DFT-r2SCAN run on a-In-Ga-O (cation ratio In:Ga = 2:1), O atom (bonded to 3 In and 1 Ga; 3.13 Å from the defect) at an O vacancy (charge 0; the missing O was bonded to 2 In and 1 Ga; nearest metals In at 1.6 Å, Ga at 1.7 Å, In at 2.6 Å, In at 3.3 Å and In at 3.6 Å) (remark: not checked against measurements; a learned potential made the glass; with the core hole its sign may differ) finished: O 1s XPS binding energy shift (initial-state approximation) referenced to the mean of all O sites in the defect-free film = 0.11 eV, initial-state ΔBE(O 1s) vs. the same atom without the defect = -0.11 eV
DFT-r2SCAN run on amorphous Ga2O3, O atom (bonded to 3 Ga; 2.75 Å from the defect) at an O vacancy with one H 3.0 Å away (charge -1; as H on metal; the missing O was bonded to 3 Ga; the metals nearest to the vacant site are Ga at 1.5 Å, Ga at 1.8 Å, Ga at 2.3 Å, Ga at 3.2 Å and Ga at 3.5 Å) (remark: not checked against measurements; a learned potential made the glass; metals trap two of the electrons; without the cell's charged background, about 0.2 eV higher per unit of positive charge; with the core hole its sign may differ) finished: O 1s XPS binding energy shift (initial-state approximation) referenced to the mean of all O sites in the defect-free film = 0.34 eV, initial-state ΔBE(O 1s) vs. the same atom without the defect = 0.57 eV
DFT-r2SCAN run on amorphous In-Zn oxide (In:Zn = 1:5), O atom (bonded to 1 In and 3 Zn; 3.84 Å from the defect) at an O vacancy (charge +2; the missing O was bonded to 2 In and 2 Zn; nearest metals Zn at 2.0 Å, In at 2.4 Å, Zn at 2.6 Å, In at 2.9 Å and Zn at 3.3 Å) (remark: not checked against measurements; a learned potential made the glass; without the cell's charged background, about 0.2 eV higher per unit of positive charge; with the core hole its sign may differ) finished: O 1s XPS binding energy shift (initial-state approximation) referenced to the mean of all O sites in the defect-free film = -0.22 eV, initial-state ΔBE(O 1s) vs. the same atom without the defect = -0.15 eV
DFT-r2SCAN run on a-In-Zn-O (cation ratio In:Zn = 2:1), O atom (bonded to 2 In and 2 Zn; 2.46 Å from the defect) at interstitial H (charge -1; as H on metal; nearest metals In at 1.8 Å, In at 2.1 Å, In at 2.4 Å, Zn at 3.0 Å and Zn at 3.1 Å) (remark: not checked against measurements; a learned potential made the glass; usually not the lowest form at this charge; without the cell's charged background, about 0.2 eV higher per unit of positive charge; with the core hole its sign may differ) finished: O 1s XPS binding energy shift (initial-state approximation) referenced to the mean of all O sites in the defect-free film = -0.35 eV, initial-state ΔBE(O 1s) vs. the same atom without the defect = -0.26 eV